Simulation summary

| Crystal | Space group | Theory | Result |
|---|---|---|---|
| K3TmSc2O6 | C2/m | DFT-r2SCAN | electron effective mass along b 0.76 mₑ; CB effective mass m_e* at 15° from the a* direction 0.78 mₑ; electron effective mass along a direction 15° from [001] 0.85 mₑ |
| Mg₃₀NiMnO₃₂ | P4/mmm, tetragonal | r2SCAN+U | electron band mass 35.00 mₑ |
| Ba₂RhPtIn₄ | Amm2, orthorhombic | DFT-r2SCAN | L* 75; redness (a*) 3; b* value 1; chroma C* 3 |
| CsF₃ | R3̄m, rhombohedral | DFT-r2SCAN | nearest-neighbour F–F distance 1.72 Å; closest Cs–F contact distance 2.95 Å |